Computed values

r²SCAN+rVV10 gives HgZnBr4 (I41/a) a mean electron effective mass of 0.32 electron masses. HSE06 hybrid DFT predicts that Ru2CrSn (Fm-3m) has a mean electron effective mass of 1.40 electron masses. r2SCAN meta-GGA gives Cs2 O7 Pu2 (C2/m, monoclinic) a mean electron effective mass of 10.00 electron masses. r²SCAN+rVV10 gives Ca₃P₂ (calcium phosphide) (C2/m, monoclinic) a mean electron effective mass of 1.60 electron masses. r²SCAN+U predicts that Br2 Cl2 Li2 V1 (Cmmm, orthorhombic) has a mean electron effective mass of 4.00 electron masses. r²SCAN+rVV10 predicts that Br5 Li1 Rb1 Sc1 (C2/c, monoclinic) has a mean electron effective mass of 2.90 electron masses. r²SCAN+U gives MnPO₄ (manganese(III) phosphate) (C2/c, monoclinic) a mean electron effective mass of 2.60 electron masses. r²SCAN+rVV10 predicts that C₁₀H₁₂N₂OS₂ (P-1, triclinic) has a mean electron effective mass of 6.50 electron masses. r²SCAN+rVV10 gives Cl6 Fr2 Pt1 (Fm-3m, cubic) a mean electron effective mass of 0.98 electron masses. r²SCAN+rVV10 predicts that LiCSO₃F₃ (lithium triflate) (P2₁/c, monoclinic) has a mean electron effective mass of 1.30 electron masses. r²SCAN+U+rVV10 predicts that C₁₄H₂₈CoN₂O₁₂ (P-1, triclinic) has a mean electron effective mass of 26.00 electron masses. r2SCAN meta-GGA predicts that Ba1 O6 Ru1 Sb1 (P312, trigonal) has a mean electron effective mass of 2.80 electron masses. r²SCAN+rVV10 gives Cs3 K1 Np2 Te6 (C2/m, monoclinic) a mean electron effective mass of 39.00 electron masses. r²SCAN+rVV10 predicts that CsLaSe4 (P4/nbm) has a mean electron effective mass of 0.53 electron masses. r²SCAN+rVV10 gives C₁₄H₆AgN₇O₃ (Cm, monoclinic) a mean electron effective mass of 4.20 electron masses. r2SCAN meta-GGA predicts that Cd1 Mg2 O6 Pu1 (R3, rhombohedral) has a mean electron effective mass of 19.00 electron masses.